[PBEsol+SOC] Co2NiW (#119), (100)-oriented surface, 3.5 Å thick film: magnetic moment per atom = 0.7 μB per atom
[PBEsol+U+SOC] NaNiO2 (P21/c): magnetic moment per atom = 0.2 μB per atom
[rVV10] MnGeS4 (C2/m): magnetic moment per atom = 0.5 μB per atom
[DFT (LDA)] CuNi (#166), (10-11)-oriented surface, 6.4 Å thick film: magnetic moment per atom = 0.3 μB per atom
[rVV10] Cu3Ni2Pt2Ru (#107): magnetic moment per atom = 0.1 μB per atom
[r2SCAN+rVV10] MnNb2S6 (#12), two-dimensional (2D) nanosheet, layer number N = 1 (remark: not the ground state): magnetic moment per atom = 0.3 μB per atom
[hybrid DFT (HSE06)] Co2Pd12Rh (#12) (remark: doubtful: the cells may be in different spin or electronic states, so their differences needn't come from the stated change): magnetic moment per atom = 0.7 μB per atom
[hybrid DFT (HSE06)] AuFe16Ir (#12): magnetic moment per atom = 2.6 μB per atom